Calculations on the reaction Ru(C5H5)* + H2 → RuH(C5H5)* + H* (with that H on an atom that held the fragment) on a-Al2O3 with 7.2 OH nm⁻², bearing O-Ru(C5H5)* from O-H* + RuCp2 → O-Ru(C5H5)* + CpH (surface cell area 1.11 nm², p = 10 Pa) with transition-state theory on ωB97M-V//r2SCAN+rVV10 (remark: not checked against measurements; one patch of a glass that a learned potential made; the slab has a lower form) yield a log10 of the reverse rate constant in s⁻¹ (250 °C) of 6.6.
With transition-state theory on r2SCAN+rVV10, we obtain for the reaction Ru(EtCp)2 → C14H17Ru* + H* (by C-H scission; Ru(EtCp)2 = bis(ethylcyclopentadienyl)ruthenium) at a full inhibitor layer of aniline (bound by aniline → C6H6N* + ½ H2; 3.3 per nm²), less one molecule per cell, on pristine Ru(10-10) (surface cell area 0.92 nm², p = 10 Pa) (remark: not checked against measurements; r2SCAN+rVV10's magnetism here may be an artefact; with estimated vibrations) a log10 of the reverse rate constant in s⁻¹ (250 °C) of 7.1 and a log10 of the reaction probability per collision (250 °C) of 0.0.
With transition-state theory on rev-vdW-DF2//r2SCAN+rVV10, we obtain for the reaction MoCl5 → MoCl4* + Cl* at a full inhibitor layer of pinacolborane (bound by HBpin → BC6H12O2* + ½ H2; 2.6 per nm²) on bare Mo(110) (1.54 nm² cell, gas at 10 Pa) (remark: not checked against measurements; each molecule is taken to wait as the bound ion; from a constrained structure, not a true saddle; other bonds change too; the top may be a constrained point on the way into the layer; with estimated vibrations) a log10 of the reverse rate constant in s⁻¹ (400 °C) of -15.3.
With transition-state theory on r2SCAN+rVV10, we obtain for the reaction Hf(NMe2)4 → C8H23HfN4* + H* (by C-H scission; Hf(NMe2)4 = tetrakis(dimethylamido)hafnium) at a full inhibitor layer of (tert-butyl)(dimethylamino)dimethylsilane (bound by SiMe2(tBu)(NMe2) → SiC8H20N* + ½ H2; 2.0 per nm²) on pristine W(110) (surface cell area 1.48 nm², p = 10 Pa) (remark: not checked against measurements; a product has no bond to the surface, and might desorb; the inhibitors move aside, over an unknown barrier; with estimated vibrations) a log10 of the reverse rate constant in s⁻¹ (250 °C) of 7.2.
Calculations on the reaction Ru(tmm)(CO)3 → Ru(CO)3* + tmm* (Ru(tmm)(CO)3 = tricarbonyl(trimethylenemethane)ruthenium) on pristine Cu(110) (surface cell area 1.08 nm², p = 10 Pa) with transition-state theory on rev-vdW-DF2//r2SCAN+rVV10 (remark: this method missed its lab check on sticking probabilities; a higher saddle may lie on the way; crowded by its periodic images) yield a log10 of the reverse rate constant in s⁻¹ (250 °C) of 6.6.
With transition-state theory on optB88-vdW//r2SCAN+rVV10, we obtain for the reaction Ru(EtCp)(NC4H4) → C11H12NRu* + H* (by C-H scission; Ru(EtCp)(NC4H4) = (ethylcyclopentadienyl)(pyrrolyl)ruthenium) on pristine Co(0001) (surface cell area 0.84 nm², p = 10 Pa) (remark: r2SCAN+rVV10 missed its lab check on sticking probabilities; a higher saddle may lie on the way; crowded by its periodic images) a log10 of the reverse rate constant in s⁻¹ (250 °C) of 8.8.
With transition-state theory on ωB97M-V//r2SCAN+rVV10, we obtain for the reaction Ru(EtCp)* + H2 → RuH(EtCp)* + H* (with that H on an atom that held the fragment) on hydroxylated monoclinic ZrO2(-111), with 4.5 bridging OH per nm², carrying the product of O-H* + Ru(EtCp)(dmpd) → O-Ru(EtCp)* + Hdmpd (surface cell area 1.33 nm², p = 10 Pa) (remark: not checked against measurements; a barrierless path may exist; the reference surface relaxed to a lower form; the surface rearranged as it relaxed; with estimated vibrations) a log10 of the reverse rate constant in s⁻¹ (250 °C) of 0.4.
With transition-state theory on HSE06-D3(BJ)//r2SCAN+rVV10, we obtain for the reaction O-H* + Si(nPr)Cl3 → O-Si(nPr)Cl2* + HCl (Si(nPr)Cl3 = trichloro(propyl)silane) on OH-terminated amorphous HfO2 (6.7 OH nm⁻²) (surface cell area 1.19 nm², p = 10 Pa) (remark: r2SCAN+rVV10 missed its lab check on sticking probabilities; a higher saddle may lie on the way; one patch of a glass that a learned potential made; other bonds change too; the saddle may be that of another motion) a log10 of the reverse rate constant in s⁻¹ (250 °C) of 4.5 and a log10 of the reaction probability per collision (250 °C) of -0.2.
With transition-state theory on rev-vdW-DF2//r2SCAN+rVV10, we obtain for the reaction Ru(tmm)(CO)3 → C7H5O3Ru* + H* (by C-H scission; Ru(tmm)(CO)3 = tricarbonyl(trimethylenemethane)ruthenium) on bare WC(0001) with W termination (surface cell area 0.88 nm², p = 10 Pa) (remark: this method missed its lab check on sticking probabilities; with estimated vibrations) a log10 of the reverse rate constant in s⁻¹ (250 °C) of 3.6 and a log10 of the reaction probability per collision (250 °C) of 0.0.
With transition-state theory on rev-vdW-DF2//r2SCAN+rVV10, we obtain for the reaction Mo(CO)6 → Mo(CO)5* + CO* at a full inhibitor layer of ethanol (bound by EtOH → C2H5O* + ½ H2; 6.7 per nm²), less one molecule per cell, on bare TiN(100) (1.78 nm² cell, gas at 10 Pa) (remark: not checked against measurements; a product has no bond to the surface, and might desorb; with estimated vibrations) a log10 of the reverse rate constant in s⁻¹ (250 °C) of 8.8.
Calculations on the reaction MoOCl4 → MoOCl4 (which only trades Cl with the surface, and is left with no bond to it) on Si(100)-(2×1):Cl with one Cl per dimer atom (surface cell area 1.18 nm², p = 10 Pa) with transition-state theory on rev-vdW-DF2//r2SCAN+rVV10 (remark: this method missed its lab check on sticking probabilities; a product has no bond to the surface, and might desorb; the saddle covers only part of the step) yield a log10 of the reverse rate constant in s⁻¹ (250 °C) of 3.8.
Calculations on the reaction MoO2Br* + H2 → MoHO2* + HBr on amorphous MoO3 with 4.1 OH per nm² (a model of molybdenum's native oxide), carrying the product of O-H* + MoO2Br2 → O-MoO2Br* + HBr (1.46 nm² cell, gas at 10 Pa) with transition-state theory on ωB97M-V//r2SCAN+rVV10 (remark: not checked against measurements; one patch of a glass that a learned potential made; the precursor's own reaction is doubtful) yield a log10 of the reverse rate constant in s⁻¹ (250 °C) of 8.1, a Arrhenius activation energy of desorption of the gaseous product (250 °C) of 0.23 eV and a log10 of the rate constant of desorption of the gaseous product in s⁻¹ (250 °C) of 12.6.